| Formula | Case | Method | Mean coordination bond length ⟨Ce–O(carboxyl)⟩ [angstrom] | Average Ce–Ow bond distance [angstrom] | H-bond count with outer waters (solute as donor) | Number of HOH···solute hydrogen bonds from the outer waters |
|---|---|---|---|---|---|---|
| [Ce(C2F3O2)(H2O)8]²⁺ complex in water | tricapped trigonal prismatic, doublet, ligand bound by 1 carboxyl O; ligand, in any protonation state: trifluoroacetate | B3LYP-D4/C-PCM with 12 explicit outer waters | 2.588 | 2.616 | 14 | 5 |